We ran RPBE + transition-state theory with a kT/h prefactor on an O vacancy near the interface of amorphous Al2O3 on amorphous In3GaZn2O8 (2.6 Å into the amorphous In3GaZn2O8 from interface 1, total charge 0, reaction: the O vacancy + H2 → 2 H on its cations) (remark: one path at one site in one model; not checked against measurements) and found that its log10(k_reverse [s⁻¹]) at 125 °C, incl. ZPE is 4.6 and its log10(k_reverse [s⁻¹]) at 400 °C, incl. ZPE is 8.2.
When the B(Si)-Vac(Si) associate in Si-I (charge 0, spin 1/2, about Cs symmetry, nucleus: Si with 4 Si at 2.36 Å, 3.81 Å from the atom with the most spin) is calculated with DD-PBE0 on HSE06 geometries (remark: the isotropic part lacks core polarization), the ²⁹Si isotropic hyperfine coupling constant is -24.5 MHz and the ²⁹Si anisotropic hyperfine parameter b (with A∥ = a + 2b) is -4.37 MHz.